Calculated properties

Task: estimate the LDA result for Na3HF2 (P-3m1).
Answer: elastic stiffness coefficient c33 83.57 GPa, elastic stiffness coefficient c44 33.59 GPa, Poisson's ratio from the Hill-averaged bulk and shear moduli 0.227, aggregate compressional wave velocity VP 5.917 km s⁻¹, transverse elastic wave velocity in the polycrystal 3.515 km s⁻¹ and Debye characteristic temperature from elastic data 508.8 K

Task: estimate the LDA+U result for BaZrP2O8 (P-3m1).
Answer: V/N 14.4 Å3/atom

Q: What does PBEsol give for ZnPt2In (Pmm2) (remark: without LO-TO splitting)?
A: The highest-frequency Γ mode without LO–TO splitting is 196 cm^-1.

Q: What does SevenNet-0 (machine-learned potential) give for NiPdIn4 (P4/mmm)?
A: The elastic stiffness coefficient c44 is 13.38 GPa, the Poisson's ratio from the Hill-averaged bulk and shear moduli is 0.408, the aggregate compressional wave velocity VP is 3.383 km s⁻¹, the transverse elastic wave velocity in the polycrystal is 1.333 km s⁻¹ and the Debye characteristic temperature from elastic data is 162.5 K.